compound & space group & method & remark & result \\
\hline
Mg(H2SO4)2(HSO4)2 & P21/c & r2SCAN+rVV10 & - & upper limit of the phonon spectrum 3137 cm-1; maximum longitudinal phonon frequency at the Gamma point 3137 cm-1; average phonon frequency 772 cm-1; first-moment Debye temperature 1481 K; maximum phonon gap 1284 cm-1; E$_{ZPE}$ 143.6 meV atom⁻¹ \\
2H-copper scandium oxide & - & r²SCAN & - & upper limit of the phonon spectrum 747 cm-1; maximum longitudinal phonon frequency at the Gamma point 747 cm-1; average phonon frequency 335 cm-1; first-moment Debye temperature 642 K; maximum phonon gap 48 cm-1; E$_{ZPE}$ 62.3 meV atom⁻¹ \\
SnNb3S6 & P63/mcm & r²SCAN & - & upper limit of the phonon spectrum 400 cm-1; average phonon frequency 243 cm-1; first-moment Debye temperature 466 K; maximum phonon gap 56 cm-1; E$_{ZPE}$ 45.2 meV atom⁻¹; mass-specific isochoric heat capacity at 298 K 0.372 J/(g K) \\
TiPtGa & P6$_{3}$/mmc, no. 194 & r²SCAN & - & upper limit of the phonon spectrum 271 cm-1; average phonon frequency 158 cm-1; first-moment Debye temperature 303 K; maximum phonon gap 0 cm-1; E$_{ZPE}$ 29.4 meV atom⁻¹; mass-specific isochoric heat capacity at 298 K 0.226 J/(g K) \\
C$_{8}$H$_{6}$Br$_{2}$Cl$_{2}$CuN$_{4}$ & P2$_{1}$/c, no. 14 & r2SCAN+rVV10 & - & upper limit of the phonon spectrum 3207 cm-1; average phonon frequency 891 cm-1; first-moment Debye temperature 1710 K; maximum phonon gap 1579 cm-1; E$_{ZPE}$ 165.8 meV atom⁻¹; mass-specific isochoric heat capacity at 298 K 0.611 J/(g K) \\
FeTiSbO$_{6}$ & P4$_{2}$nm, no. 102 & r2SCAN+U & - & upper limit of the phonon spectrum 793 cm-1; average phonon frequency 392 cm-1; first-moment Debye temperature 752 K; maximum phonon gap 0 cm-1; E$_{ZPE}$ 72.9 meV atom⁻¹; mass-specific isochoric heat capacity at 298 K 0.513 J/(g K) \\
Gd$_{7}$CoI$_{12}$ & P1, no. 1 & r2SCAN+rVV10 & may be too low, without LO-TO splitting & upper limit of the phonon spectrum 231 cm-1 \\
MoF$_{5}$ (molybdenum pentafluoride) & Pbcm, no. 57 & r2SCAN+U+rVV10 & - & upper limit of the phonon spectrum 792 cm-1; maximum longitudinal phonon frequency at the Gamma point 792 cm-1; average phonon frequency 307 cm-1; first-moment Debye temperature 589 K; maximum phonon gap 135 cm-1; E$_{ZPE}$ 57.1 meV atom⁻¹ \\